[the study of doping limits (r2SCAN, against HSE06's band edges)] CsMg4P3 [P4/mmm]: p-type pinning energy relative to the VBM = 0.18 eV, E_C − E_F at the n-type doping limit = -0.48 eV, higher of the two doping limits, each measured into the gap from its band edge = 0.18 eV